Relaxed structures from a DFT study of vanadium (V, which isn't a vacancy) on Al's site in GaAlAs2 (P-4m2)

They can include metastable forms and reference structures, such as a clean host or a free molecule. Learned potentials proposed many of the starting structures, and made any amorphous part.

A periodic cell (Al11As24Ga12V, charge -4, net moment 2 μB), relaxed in DD-RSH-CAM:
48
Lattice="-4.0142 -8.0284 -5.6691 4.0142 -8.0284 5.6691 -8.0284 4.0142 5.6691" pbc="T T T"
Al -6.075 -6.038 -2.876
V -2.138 -5.989 -2.944
Al -1.998 -9.995 -2.817
As -2.031 -12.034 -1.492
As -5.965 -4.05 -1.452
As -6.015 -8.033 -1.447
As -1.968 -8.022 -1.415
As -1.936 -4.019 -1.363
Ga -3.977 -12.071 0.039
Ga -0.035 -12.065 -0.024
Ga -3.971 -8.054 0
Ga 0.016 -8.076 0.028
Ga -8.018 -8.023 0.02
Ga -7.942 -3.997 0.031
Ga -3.93 -4.006 0.044
Ga 0.029 -3.988 0.081
As -0.206 -14.084 1.28
As -4.045 -10.053 1.424
As -0.017 -10.096 1.422
As -8.03 -6.024 1.43
As -4.018 -6.046 1.41
As 0.007 -6.047 1.41
As -7.975 -2.022 1.441
As -4 -1.992 1.439
As 0.021 -1.961 1.437
Al -6.032 -10.055 2.838
Al -2.013 -10.079 2.817
Al 1.987 -10.137 2.833
Al -6.005 -6.04 2.831
Al -1.991 -6.016 2.805
Al -5.994 -2.009 2.826
Al -1.982 -2.011 2.823
As 1.968 -8.069 4.146
As -5.996 -12.066 4.237
As -6.022 -8.049 4.236
As -2.014 -8.039 4.189
As -5.996 -4.027 4.234
As -1.973 -4.02 4.215
As -6.021 -0.007 4.246
Ga -3.992 -8.087 5.696
Ga -0.001 -8.051 5.661
Ga -3.963 -4.04 5.697
As -4.057 -6.065 7.081
As -0.082 -6.067 7.089
As -4.023 -2.007 7.083
Al -2.053 -6.045 8.495
Al -6.021 -2.007 8.475
Ga -4.049 -4.039 11.278

A periodic cell (Al11As24Ga12V, charge -3, net moment 5 μB), relaxed in DD-RSH-CAM:
48
Lattice="-4.0142 -8.0284 -5.6691 4.0142 -8.0284 5.6691 -8.0284 4.0142 5.6691" pbc="T T T"
Al -6.013 -6.039 -2.889
Al -2.006 -9.993 -2.8
As -2.017 -12.046 -1.462
As -5.993 -4.048 -1.465
As -6.025 -8.013 -1.422
As -2.036 -3.993 -1.378
As -2.054 -8.064 -1.349
Ga -0.029 -16.031 0.02
Ga -0.027 -12.086 0.031
Ga -4.007 -12.047 0.014
Ga -0.032 -8.059 0.031
Ga -8.033 -8.013 0.019
Ga -7.985 -4.011 -0.019
Ga -4.008 -3.982 0.04
Ga -0.027 -3.963 0.016
Ga -4.027 -8.056 0.065
As -7.88 -1.988 1.293
As -0.016 -14.067 1.423
As -0.006 -10.072 1.439
As -8.042 -6.002 1.432
As -4.034 -6.013 1.437
As 0.006 -6.003 1.378
As 0.02 -1.972 1.448
As -4.054 -10.062 1.465
As -3.999 -1.984 1.463
Al -2.01 -10.054 2.833
Al -6.031 -6.023 2.846
Al -1.98 -5.993 2.792
V -9.9 -2.032 2.802
Al -6.013 -1.989 2.829
Al -1.982 -1.984 2.842
Al 1.988 -10.079 2.86
Al -6.047 -10.05 2.863
As -6.037 -8.033 4.247
As -1.971 -8.001 4.171
As 1.997 -8.029 4.201
As -6.051 -4.005 4.234
As -2.007 -4.006 4.227
As -6.041 0.018 4.24
As -6.037 -12.059 4.254
Ga -3.962 -8.017 5.627
Ga 0.009 -8.029 5.675
Ga -4.027 -4.02 5.676
As -4.05 -6.033 7.086
As -0.039 -6.028 7.095
As -4.027 -2.009 7.087
Al -2.039 -6.017 8.496
Al -6.036 -2.007 8.479

A periodic cell (Al11As24Ga12V, charge -4, net moment 2 μB), relaxed in DD-RSH-CAM:
48
Lattice="-4.0142 -8.0284 -5.6691 4.0142 -8.0284 5.6691 -8.0284 4.0142 5.6691" pbc="T T T"
Al -6.018 -6.046 -2.895
Al -2.011 -9.963 -2.813
As -2.026 -12.035 -1.488
As -6.014 -4.051 -1.465
As -5.995 -8.013 -1.434
As -2.031 -4.001 -1.393
As -2.048 -8.074 -1.319
Ga -0.032 -16.02 0.037
Ga -0.026 -12.087 0.007
Ga -7.989 -8.017 0.028
Ga -8.002 -4.005 0.001
Ga -4.015 -3.983 0.023
Ga -0.016 -3.963 0.007
Ga -4.005 -8.062 0.104
Ga -0.022 -8.059 0.061
As -7.897 -1.978 1.298
As -0.027 -14.048 1.417
As -0.019 -10.089 1.433
As -8.044 -5.999 1.431
As -4.03 -5.993 1.436
As 0.006 -5.992 1.377
As 0.011 -1.967 1.44
As -4.064 -10.087 1.468
As -4.017 -2 1.458
Al -2.016 -10.052 2.834
Al -6.028 -6.015 2.84
Al -1.977 -5.996 2.795
V -9.916 -2.064 2.805
Al -6.024 -1.999 2.834
Al -1.991 -1.973 2.83
Al -6.053 -10.061 2.866
Al 1.979 -10.076 2.852
As -6.022 -8.031 4.236
As -1.936 -8.003 4.166
As 2.005 -8.038 4.197
As -6.061 -4.01 4.239
As -2.025 -3.999 4.22
As -6.018 0.02 4.236
As -6.044 -12.059 4.266
Ga -3.921 -8.015 5.627
Ga 0.047 -8.026 5.705
Ga -4.045 -4.025 5.686
Ga -0.008 -4.019 5.669
As -4.057 -6.03 7.087
As -0.051 -6.008 7.096
As -4.03 -2.021 7.086
Al -2.043 -6.006 8.498
Al -6.034 -2.023 8.474
